Crystal & System & Method & Remark & Result \\
\hline
CH₃C(CH)CHC(CH₂)CH₃* + O* -> CH₃C(C)CHC(CH₂)CH₃* + OH* on Ru (0001) & - & harmonic transition-state theory on optB88-vdW//rev-vdW-DF2 & the same calculation in rev-vdW-DF2 missed its lab check on barriers & log10 of the forward rate constant in s⁻¹ at 200 °C, per site at unit coverages -0.9; log10 of the forward rate constant in s⁻¹ at 300 °C, per site at unit coverages 1.7; log10 of the forward rate constant in s⁻¹ at 400 °C, per site at unit coverages 3.4; log10 of the reverse rate constant in s⁻¹ at 300 °C, per site at unit coverages 3.8 \\
Langmuir–Hinshelwood step acac(a) + HCOOH(a) → Hacac(a) + HCOO(a) over Mo(110) & Hacac: acetylacetone (enol), acac: acetylacetonate & harmonic transition-state theory on rev-vdW-DF2 & this method missed its lab check on barriers & log10 of the forward rate constant in s⁻¹ at 200 °C, per site at unit coverages 8.7; log10 of the forward rate constant in s⁻¹ at 300 °C, per site at unit coverages 9.3; log10 of the forward rate constant in s⁻¹ at 400 °C, per site at unit coverages 9.7; log10 of the reverse rate constant in s⁻¹ at 300 °C, per site at unit coverages 10.5 \\
cyclo[CCCH₂CH₂CHCCH₂CH]_ad → CCH₂CH₂CHCCH₂CHC_ad on the (211) surface of Ir & - & harmonic transition-state theory on r²SCAN+rVV10//rev-vdW-DF2 & the same calculation in rev-vdW-DF2 missed its lab check on barriers & log10 of the forward rate coefficient in s⁻¹ at 200 °C 4.2; log10 of the forward rate coefficient in s⁻¹ at 300 °C 5.8; log10 of the forward rate coefficient in s⁻¹ at 400 °C 6.9; log10 of the reverse rate constant in s⁻¹ at 300 °C 2.8 \\
the reaction CH3CHC(O)CHCHC* + O* → CH2CHC(O)CHCHC* + OH* on Rh(211) & - & harmonic transition-state theory on rev-vdW-DF2 & this method missed its lab check on barriers & log10 of the forward rate constant in s⁻¹ at 200 °C, per site at unit coverages 0.3; log10 of the forward rate constant in s⁻¹ at 300 °C, per site at unit coverages 2.4; log10 of the forward rate constant in s⁻¹ at 400 °C, per site at unit coverages 3.8; log10 of the reverse rate constant in s⁻¹ at 300 °C, per site at unit coverages -1.4 \\